Compound  Symmetry  Theory  Volume [Å³/atom]
MnP-type MoAs  Pnma  r2SCAN+rVV10  16.1